gallium zinc oxide (amorphous, 1 Ga per 1 Zn), O atom (of a hydroxyl; neighbours Ga at 1.88 Å (which has 5 O), Zn at 2.02 Å (4 O); H at 0.994 Å; 0.99 Å from the defect) at interstitial H (charge +1; as a hydroxyl; nearest metals Zn at 2.2 Å, Ga at 2.3 Å, Zn at 2.4 Å, Zn at 2.6 Å and Ga at 2.6 Å) by DFT-r2SCAN (remark: not checked against measurements; a learned potential made the glass; without the cell's charged background, about 0.2 eV higher per unit of positive charge; with the core hole its sign may differ) => initial-state O 1s binding-energy shift (relative to its element's mean in the defect-free film) 0.24 eV, initial-state O 1s binding-energy shift (relative to the same atom without the defect) 0.91 eV
bare zinc-blende ZnS(110), surface Zn atom (bonded to 3 S, and to Br of the adsorbate; 0.1 Å below the adsorbate-free surface's top heavy atom) beside reacted HBr (split into Br (on Zn) and H (on S)), adsorption density 0.82 nm⁻² by r2SCAN on r2SCAN+rVV10 geometries (remark: other products may be lower) => Bader charge of Zn (ground state) 0.96 e, Bader charge of Zn (with the core hole, counting its charge) 1.45 e